Simulation summary

Task: estimate the GGA-PBE result for a substitutional Co impurity at the Fe site in L12-ordered Fe3Pt (16.7% Co substitution).
Answer: lattice constant a 3.720 Å, average nearest-neighbor distance at the 12-coordinate dopant site 2.630 Å and per-atom volume change ΔV/V0 -0.993 %

Task: estimate the GGA-PBEsol result for matlockite-type BaFBr in P4/nmm, No. 129.
Answer: lattice constant a 4.455 Å and unit-cell edge length c 7.381 Å
In the lab, it shows a = 4.508, c = 7.441 Å (PbFCl type, single crystal, X-ray diffraction).

Task: estimate the GGA-PBE result for HfTiBN in R3m, No. 160.
Answer: lattice constant a 3.190 Å and unit-cell edge length c 15.92 Å

Q: What does GGA-PBEsol give for a substitutional C impurity at the N site (site 1 of 6) in gallium aluminum nitride (Ga2AlN3) in P3m1, No. 156 (sublattice concentration 1/24)?
A: The lattice constant a is 3.158 Å, the unit-cell edge length c is 15.46 Å, the average nearest-neighbor distance at the 4-coordinate dopant site is 1.956 Å and the per-atom volume change ΔV/V0 is 0.540 %.